At the r²SCAN+rVV10//rev-vdW-DF2 level, the reaction Ru(dmbd)(CO)3* → Ru(dmbd)(CO)2* + CO* on Ru(10-15) (dmbd: 2,3-dimethylbutadiene) (remark: this method puts whole depositions too far uphill; a bond is so stretched that an adsorbate may be little more than its pieces) shows an energy of reaction with all species adsorbed separately of -2.04 eV. According to r²SCAN+rVV10//rev-vdW-DF2, the reaction MoCl5* + Si* → MoCl4* + SiCl* on the Mo(110) surface (remark: this method puts whole depositions too far uphill) has an energy of reaction with all species adsorbed separately of -0.42 eV. According to r²SCAN+rVV10, the reaction O-H* + Ru(EtCp)2 → O-Ru(EtCp)* + EtCpH (Ru(EtCp)2 = bis(ethylcyclopentadienyl)ruthenium) at a full inhibitor layer of pivalic acid (bound by tBuCOOH + OH* → C5H9O2* + H2O; 2.8 per nm²), less one molecule per cell, on a-SiO2 with a surface OH coverage of 4.1 per nm² (1.45 nm² supercell) (remark: not checked against measurements; one patch of a glass that a learned potential made; the slab has a lower form) has an energy of the adsorbed products relative to the separated reactants of 0.49 eV.